Calculated properties

Crystal; System; Theory; Remark; Result
gaseous SeClBr; -; PBE0-D3(BJ); -; "Se-Cl distance (centre to ligand) 2.148 Å; Se-Br distance (centre to ligand) 2.297 Å; intrinsic atomic orbital charge on the central Se 0.30 e; Bader charge on the central Se 0.51 e"
gaseous SeCl(SH)⁻; doublet, anion of: chloro(sulfanyl)selenium; ωB97X-D3(BJ); -; "Se-Cl distance 2.667 Å; Se-S distance 2.226 Å; Cl-Se-S angle 144 degrees"
gaseous SeCl(OiPr); -; PBE0-D3(BJ); -; "Se-Cl distance (centre to ligand) 2.171 Å; Se-O distance (centre to ligand) 1.760 Å; intrinsic atomic orbital charge on the central Se 0.53 e; Bader charge on the central Se 0.82 e"
gaseous SeCl(SH); name: chloro(sulfanyl)selenium; ωB97X-D3(BJ); -; "Se-Cl distance 2.169 Å; Se-S distance 2.146 Å; Cl-Se-S angle 103 degrees"
gaseous SeCl(NMe2)⁻; doublet, in loosely held pieces, anion of: chloro(dimethylamido)selenium; ωB97X-D3(BJ); -; "Se-Cl distance 5.755 Å; Se-N distance 1.777 Å"
gaseous SeCl(OMe)⁺; doublet, cation of: chloro(methoxo)selenium; ωB97X-D3(BJ); -; "Se-Cl distance 2.074 Å; Se-O distance 1.693 Å; Cl-Se-O angle 105 degrees"
gaseous SeCl4⁻; doublet, anion of: selenium tetrachloride; ωB97X-D3(BJ); -; "Se-Cl distance (center to ligand) 2.335 Å; smallest Cl-Se-Cl angle 89 degrees; largest Cl-Se-Cl angle 162 degrees"
gaseous SeCl(OiPr)⁺; doublet, cation of: chloro(isopropoxo)selenium; ωB97X-D3(BJ); the ion is at best metastable; "Se-Cl distance 2.082 Å; Se-O distance 1.682 Å; Cl-Se-O angle 106 degrees"
gaseous SeCl(NEtMe); name: chloro(ethylmethylamido)selenium; ωB97X-D3(BJ); -; "Se-Cl distance 2.208 Å; Se-N distance 1.780 Å; Cl-Se-N angle 102 degrees"